DFT results

| Compound | Space group | Case | Functional | Result |
|---|---|---|---|---|
| Ba4GeP | P4/mmm | under +3.6% shear between [110] and [001] | GGA-PBEsol | D(E) averaged from about 0.2 eV below to about 0.2 eV above E_F 0.739 states/eV per atom; energy relative to the unstrained structure 0.851 meV per atom; τ 0.206 GPa |
| Ge6SiC | P3m1 | (0001)-plane biaxial strain: +0.75% | r²SCAN | unit cell dimension a 3.842 Å; c lattice constant 12.51 Å; theoretical density 4.941 g cm⁻³; average distance from each atom to its closest neighbor 2.272 Å; min. Si–1NN distance 2.366 Å; d_max from Si to its first coordination shell 2.388 Å |
| Hf2ZrLiN | P4/mmm | - | HISS | calculated band gap 0.00 eV |
| HfZr2Al | I4/mmm | - | HISS+SOC | D(E) averaged from about 0.2 eV below to about 0.2 eV above E_F 0.655 states/eV per atom; Fermi-surface average of v_F 3.985 10⁵ m/s |